Simulation summary

DFT-PBEsol run on Cs4CuAg3Po4 in I-42m (remark: doubtful: the gap is so narrow that the bands may be inverted) finished: hole mass (harmonic mean over directions) = 0.397 m_e
DFT-r2SCAN run on LaZn3Al in I4mm, #107 finished: density of states within about 0.2 eV of the Fermi level = 0.399 states/eV per atom, Drude plasma energy (mean over directions) = 5.302 eV, Drude plasma energy (in the basal plane) = 5.208 eV, Drude plasma energy (along c) = 5.484 eV, resistivity times mean free path, ρλ (mean over directions) = 13.45 10⁻¹⁶ Ω m², resistivity times mean free path, ρλ (in the basal plane) = 13.78 10⁻¹⁶ Ω m²
DFT-PBEsol run on TaRu2In in Fm-3m, #225 finished: density of states within about 0.2 eV of the Fermi level = 0.161 states/eV per atom, mean Fermi velocity = 2.766 10⁵ m/s
DFT-r2SCAN run on Ti2N in Pnnm, #58, using the Hf2N cell parameters finished: computed band gap = 0.00 eV